carbon interstitial (C_i) in the vicinity of the SiO2–4H-SiC(1-100) interface, in a-SiO2, 1.2 Å from interface 2, nearest neighbours 1 C + 3 Si (q = +2) and 4 Si (q = -2) by TASK (remark: one site in one model; includes a wider rearrangement of the stack; the defect moves or rebonds away from this site; the same calculation in HSE06 missed its lab check) → defect level (-1/-2) above EV of 4H-SiC 2.85 eV